Calculated properties

| formula | space group | system | method | remark | result |
|---|---|---|---|---|---|
| monoclinic ZrO<sub>2</sub> | P2<sub>1</sub>/c, #14 | N<sub>O</sub>, 4-coordinate O site, mean O–Zr bond length 2.21 Å, spin-only moments 1 μB (charge 0) and 0 μB (charge -1), charge 0 in a higher-lying local minimum | HISS | one charge is never the lowest (negative U); such values missed their lab check | vertical emission energy if radiative (electron capture at charge 0) 2.69 eV; vertical photoionization energy (electron release from charge -1) 5.30 eV |
| S-for-O substituted monoclinic HfO<sub>2</sub>(-111) at 3.1 atoms/nm², from an initially bare slab | - | recoil ejection of HfS from the surface, HfS (bridging ligands included) kicked normal to and out of the surface, 4 Hf-O, 1 Hf-S and 1 S-Hf bonds to the surface, Hf lying 1.48 Å below the top atom, 1.31 nm² lateral cell, 0 K | r2SCAN molecular dynamics | not checked against measurements | outward kinetic energy left to the HfS2 once it has escaped (estimated after a recoil of 19.35 eV) 2.1 eV; outward kinetic energy left to the HfS2 once it has escaped (estimated after a recoil of 25.01 eV) 6.64 eV |
| Al<sub>3</sub>Sc | Pm-3m, #221 | suspended 2.15 nm diameter [111]-oriented nanowire, wire stoichiometry Al<sub>113</sub>Sc<sub>38</sub>, 151 atoms in the 1D unit cell | RPBE on rescaled r2SCAN geometries | not checked against measurements | excess energy over the bulk crystal (0 K, surplus atoms referred to Sc metal) 0.278 eV/atom; excess energy per nominal surface area (0 K, surplus atoms referred to Sc metal) 1.37 J/m² |
| Ta | Im-3m, #229 | Se_Ta at the (112) CTB, after a lateral shift from the ideal structure | DFT-r2SCAN | - | Bader charge of Se (on the site nearest the fault plane) -1.14 e; distance from Se to its nearest atom (on the site nearest the fault plane) 2.786 Å; Bader charge of Se (far from the fault) -1.12 e; distance from Se to its nearest atom (far from the fault) 2.871 Å; relaxation volume (far from the fault) -1.5 Å³ |
| HfO<sub>2</sub>/SiO<sub>2</sub> on Si<sub>0.75</sub>Ge<sub>0.25</sub>(001) pseudomorphically strained to Si | - | added S atom (bonded to 1 Si at 1.99 Å; 1.6 Å into the amorphous SiO2 from the Si0.75Ge0.25/SiO2 interface at the channel's lower face) at a Si dangling bond (backed by two Ge and one O) with added S (charge 0; spin moment 1 μB; 0.8 Å into the amorphous SiO2 from the Si0.75Ge0.25/SiO2 interface at the channel's lower face) in a stack | DFT-HSE06 | one small model of the interface; the alloy is an ordered stand-in | intrinsic-atomic-orbital (IAO) charge of S (ground state) -0.56 e |
| a-GaZnO (Ga:Zn = 1:1) | - | Ga atom (bonded to 4 O at 1.82 to 1.90 Å) (the lower in coupling of 2 such), undefected host, quenched structure no. 6 | HSE06 on r2SCAN geometries | such values missed their lab check; a learned potential made the glass | quadrupole coupling C_Q of ⁷¹Ga -14.5 MHz |
| the gas-phase dissociative ionization e⁻ + PtHMe(cod) → PtH(cod) + CH3⁺ + 2 e⁻ | - | cod: 1,5-cyclooctadiene | PBE0-D3(BJ)//ωB97X-D3(BJ) | not checked against measurements | thermochemical threshold energy at 0 K 13.03 eV |
| reaction H2* + Cl* → HCl* + H* on Al-terminated RuAl(100) precovered with 5.6 Cl per nm² | - | 1.07 nm² of surface per periodic cell | RPBE//rev-vdW-DF2 | the search may have missed a lower arrangement of the layer | activation barrier from the separately adsorbed reactants 1.11 eV |
| 0.25 ML O(hcp)/Ru(0001)-(2×2) | - | C atom (bonded to O and Co, and to 3 Ru of the surface; one of 3 alike) of intact adsorbed Co(CO)3(NO), coverage 0.99 × 10¹⁴ cm⁻² | PBEsol ΔSCF on r2SCAN+rVV10 geometries | its lab check passed, but had no case like this | core-level C 1s binding energy (from the Fermi level, calibrated to one measured line) 285.61 eV |
| amorphous InGaZnO_x (In/Ga/Zn molar ratio 2/1/3) | - | O atom (bonded to 2 In and 1 Ga; 3.06 Å from the defect) at an O vacancy holding one H (charge -1; as H on metal; the missing O was bonded to 2 In and 2 Zn; nearest metals In at 2.2 Å, In at 2.3 Å, Zn at 2.4 Å, Ga at 2.9 Å and Zn at 3.0 Å) | LAK on r2SCAN geometries | such values missed their lab check; a learned potential made the glass; it may ionize in a larger cell; metals trap two of the electrons, and in HSE06 such forms are almost never as stable as charge +1 | quadrupole coupling C_Q of ¹⁷O 4.13 MHz |
| Cl-adsorbed GaN(10-10) (θ = 12.2 Cl/nm², initially adsorbate-free surface) | - | reaction 1/2 Cl2(g) → Cl(surface), simulation cell with a 0.99 nm² cross-section parallel to the surface | RPA@PBEsol//r2SCAN+rVV10 | not checked against measurements; a rebuilt layer, which a real surface needn't reach | mean reaction energy (from zero up to this coverage) -1.30 eV |
| reaction Ni(acac)2(g) + 2 SiH4(g) → NiSi2(s) + 2 CH2CCHCCH(g) + 3 H2(g) + 4 H2O(g) | - | acac: acetylacetonate | ωB97M-V with measured sublimation enthalpies and rev-vdW-DF2's formation energy of the solid | this method missed its lab check | reaction enthalpy at 298 K 5.37 eV |
| amorphous HfO2 on monolayer WSe2 | - | O vacancy with added H (charge +3; 0.9 Å into the amorphous HfO2 from the interface; nearest its centre are H at 0.0 Å, O at 1.0 Å and Se at 2.6 Å) in a stack | PBEsol on HSE06+D3(BJ) geometries | atoms' shifts narrowly missed their lab check; one small model of the interface; includes a wider rearrangement of the stack; an unsure alignment; atoms move off their sites; the passivant doesn't stay bonded at the defect | initial-state O 1s binding-energy shift caused by the defect (one atom 3.5 Å from the defect's centre, the higher in value of 2 sorts there) 0.49 eV; initial-state O 1s binding-energy shift caused by the defect (one atom 3.6 Å from the defect's centre) 0.59 eV; initial-state Se 3d binding-energy shift caused by the defect (mean over 2 atoms 3.7 Å from the defect's centre) 0.27 eV; initial-state O 1s binding-energy shift caused by the defect (one atom 3.7 Å from the defect's centre, the lower in value of 2 sorts there) 0.46 eV; initial-state O 1s binding-energy shift caused by the defect (one atom 3.7 Å from the defect's centre, the higher in value of 2 sorts there) 0.54 eV; initial-state Hf 4f binding-energy shift caused by the defect (one atom 4.0 Å from the defect's centre) 0.29 eV |
| Ti<sub>2</sub>CN | I4<sub>1</sub>/amd, #141 | Cl<sub>i</sub>, preferred site, Cl chemical potential from Cl<sub>2</sub>(g) | RPBE on rescaled r2SCAN geometries | not checked against measurements; the lowest interstitial has a host atom off its site, which may take a high barrier to reach; in the undisturbed crystal it would dissolve less, bind to vacancies much more strongly and perhaps move faster; the small cell strains the interstitial, raising its energy | solution energy (without zero-point energy) 6.42 eV; solution energy (with zero-point energy from r2SCAN) 6.46 eV |
| amorphous In-Zn oxide (In:Zn = 2:1) | - | In atom (bonded to 5 O; to 4 O without the defect; 3.74 Å from the defect) at an O vacancy with one H 3.3 Å away (charge -1; as H on metal; the missing O was bonded to 3 In and 1 Zn; the metals nearest to the vacant site are In at 1.8 Å, In at 1.9 Å, In at 2.0 Å, In at 3.4 Å and In at 3.5 Å) | HSE06 on r2SCAN geometries | such values missed their lab check, which had only other elements; a learned potential made the glass; metals trap two of the electrons, and in HSE06 such forms are almost never as stable as charge +1 | quadrupole coupling C_Q of ¹¹⁵In 263 MHz |
| the first transition state in the aqueous cleavage of the Si-N bond of SiF3-NHSiH3 (a cluster model of silicon nitride) by water | - | 2 further explicit waters, in pure water, associative path; at this point: Si-O forms | ωB97M-V/SMD//B3LYP-D4 | - | Si-N Wiberg bond order (bond to the leaving group) 0.84; intrinsic atomic orbital charge on the central Si 2.07 e; intrinsic atomic orbital charge on the leaving N -1.21 e; Si-O Wiberg bond order (forming bond) 0.04 |
| polar orthorhombic (Pca21) ZrO2 with Y on 3.12% of the cation sites, Gd on 3.12% of the cation sites and compensating vacancies on 1.56% of the O sites | - | stress-free, one quasi-random Zr30YGdO63 cell, uniform polarization reversal through the tetragonal structure | DFT-r2SCAN | the same calculation in r2SCAN+rVV10 missed its lab check; real films switch at far lower fields | intrinsic coercive field from the path's steepest slope (forward) 7.6 MV/cm; intrinsic coercive field from the path's steepest slope (backward) 5.3 MV/cm |
| migration of Pb atoms through the bulk rhodium lattice | - | - | DFT-PBEsol | the same calculation in r2SCAN missed its lab check | migration barrier of the pair of substitutional Pb and a vacancy on Rh sites 2.08 eV |
| zinc-blende Si<sub>0.5</sub>Ge<sub>0.5</sub> | - | Zn<sub>Si</sub>, an ordered alloy, charge 0, spin 1, about C3v symmetry, nucleus: Si with 4 Ge at 2.40 Å, 6.04 Å from the atom with the most spin, mean of 6 alike | r2SCAN on HSE06 geometries | probably depends on the cell's size; the isotropic part lacks core polarization | isotropic ²⁹Si hyperfine coupling a -2.17 MHz; axial ²⁹Si hyperfine coupling b (A∥ = a + 2b) -1.04 MHz |
| beta-Si<sub>3</sub>N<sub>4</sub> | - | Hf<sub>Si</sub>-V<sub>N</sub>, N site surrounded by 3 Si atoms averaging 1.73 Å away, m<sub>tot</sub>(q = 0) = 1 μB, m<sub>tot</sub>(q = -1) = 0 μB | DFT-r2SCAN | - | mass-weighted displacement ΔQ between the charge states (0/-1) 1.59 amu^½ Å; largest displacement of an atom between the charge states (0/-1) 0.11 Å |
| Mo((CH3)3CN)2(N(CH3)2)2 adsorbed on Si-terminated Mo3Si(110) | - | - | r2SCAN+rVV10//rev-vdW-DF2 | the same calculation in rev-vdW-DF2 missed its lab check on binding energies | harmonic free energy of adsorption at 10 Pa (200 °C) -1.56 eV; harmonic free energy of adsorption at 10 Pa (300 °C) -1.16 eV; harmonic free energy of adsorption at 10 Pa (400 °C) -0.76 eV |
| vacancy on the Ga site near the interface of Al<sub>2</sub>O<sub>3</sub> and As-terminated In<sub>0.5</sub>Ga<sub>0.5</sub>As (001) | - | 5.4 Å into the In0.5Ga0.5As from interface 2, the lower As-terminated (001) face of In0.5Ga0.5As against Al2O3, at a site bonded to 4 As, Fermi level at the VBM of In0.5Ga0.5As, against α-Ga | DFT-HSE06 | one site in one model; a hybrid's energy for a metal is a doubtful reference; not checked against measurements | formation energy (charge -2) 4.17 eV; formation energy (charge -3) 4.81 eV |
| the gas-phase oxidative addition Rh(EtCp) + GeH4 → RhH(EtCp)(GeH3) | - | - | ωB97M-V//ωB97X-D3(BJ) | this method missed its lab check on transition metals' reaction enthalpies; a species has a lower isomer | reaction enthalpy at 298 K -164.0 kJ/mol; Gibbs energy of reaction at 100 °C and 1 bar -102.7 kJ/mol; Gibbs energy of reaction at 200 °C and 1 bar -86.0 kJ/mol; Gibbs energy of reaction at 300 °C and 1 bar -69.4 kJ/mol; Gibbs energy of reaction at 400 °C and 1 bar -53.0 kJ/mol |
| CuAu-I ordered In<sub>0.5</sub>Ga<sub>0.5</sub>As | P-4m2, #115 | S<sub>As</sub>-Zn<sub>Ga</sub>, chemically ordered alloy, most stable configuration at every charge state | DFT-r2SCAN | not checked against measurements | lowest principal value of the elastic dipole (positive if it expands the crystal) (charge 0) -2.4 eV; middle principal value of the elastic dipole (positive if it expands the crystal) (charge 0) -2.2 eV; highest principal value of the elastic dipole (positive if it expands the crystal) (charge 0) -1.3 eV |